[DFT (r2SCAN)] Ta-Ru compound Ta₁₁Ru (space group No. 71), (001) slab, 20.6-Å-thick slab: mean distance to the nearest neighbour = 2.781 Å, distance between the film's outermost nuclei = 18.38 Å, shortest distance between two atoms = 2.698 Å
[DFT-PBEsol] LaAgSeTe (space group P21/c), neutral Se-on-Te antisite, 32-atom cell, from the pure elements: defect formation energy = -0.28 eV
[hybrid DFT (HSE06)] CdZnIn₄O₈ (cadmium zinc indium oxide) (space group No. 12), V_In× defect (6-fold site), 28-atom supercell: calculated widest gap near the Fermi level = 0.456 eV, calculated gap between filled and empty levels = 0.000 eV, net spin moment of the cell = 3 μB, largest spin moment on one atom = 0.587 μB
[SG4] Ta-W-Al compound Ta₆W₅Al (space group No. 71): calculated band gap = 0.00 eV
[DFT (r2SCAN)] Hf₅Te₄ (hafnium telluride) (space group No. 87), (110) slab, 15.0-Å-thick slab: density of states within about 0.2 eV of the Fermi level = 0.509 states/eV per atom
[RPA@r2SCAN] NaLiRu2O6 (space group C2): energy of formation = -1.19 eV per atom
[hybrid DFT (HSE06)] YRhSb (yttrium rhodium antimonide) (space group No. 216), (110) slab, 11.4-Å-thick slab (remark: doubtful: it includes the strain energy of another functional's geometry): surface energy = 1.05 J/m²
[r2SCAN+D3(BJ)-ATM] Cs₂VF₄ (cesium vanadium fluoride) (space group No. 139), (100) slab, 10.6-Å-thick slab (remark: not the ground state): electron affinity = 0.57 eV
[DFT-PBEsol] hexagonal Ga₂S₃, B_Ga defect (site 2 of 2), 1-in-12 replacement: substitution energy = 0.99 eV
[PET-OMAD-S (machine-learned potential)] HfTi₉Ge₆ (hafnium titanium germanide) (space group No. 149), C_Ge defect, 1-in-12 replacement: substitution energy = 1.93 eV
[AM05] Hf3ZrMo4Si4 (space group Pm): density of states within about 0.4 eV of the Fermi level = 0.463 states/eV per atom
[HSE12s] SrAuIn (space group Pnma), (100) surface, 11.5 Å film: calculated band gap = 0.00 eV